Calculated properties

Compound & Space group & System & Theory & Remark & Result \\
\hline
B5P2AsBiSb & P1 & - & PET-MAD-S 1.6 (machine-learned potential) & - & Voigt–Reuss–Hill shear modulus 109.9 GPa; Young's modulus E in the Hill approximation 256.4 GPa; largest normal-mode wavenumber at the simulation cell's Brillouin-zone center 724.0 cm⁻¹; E_mix (ref. B5P2AsSb2 and B5P2AsBi2, both P1) 1.010 meV per atom; isotropic Poisson ratio (VRH) 0.167; longitudinal wave velocity of the polycrystalline aggregate 6.823 km s⁻¹ \\
Ir2Co2PtAl5 & P-1 & Al-site Pb (next to 6 Al, 3 Co, 4 Ir and 1 Pt), site fraction 1/15 & DFT (r2SCAN) & - & energy of substitution 4.22 eV \\
LaGeI & P-3m1 & neutral O interstitial defect, 24-atom host supercell, chemical potentials taken from the elemental phases & HSE06+D3(BJ) & doubtful: it includes the strain energy of another functional's geometry & defect formation energy -3.86 eV \\
Nb4AlC2P & P-6m2 & (11-20) surface, 4.8 Å film & DFT-PBEsol & - & surface energy 2.71 J/m^2 \\
BaCuSn & P4/nmm & - & DFT (r2SCAN) & - & a-axis length 4.749 Å; cell length c 7.691 Å \\
Ti3Cr2Si3 & P63/mcm & - & DFT (r2SCAN) & - & a-axis length 7.209 Å; cell length c 4.803 Å \\
CaIn3 & P63/mmc & Ca-site Na, site fraction 1/6 & DFT-PBEsol & - & N(E) within ~0.4 eV of EF 0.493 states/eV per atom \\
Nb5W4Al & P4/mmm & neutral Nb-site vacancy (next to 4 Al, 6 Nb and 4 W), 40-atom host supercell, chemical potentials taken from the elemental phases & DFT-PBEsol & - & defect formation energy 2.65 eV \\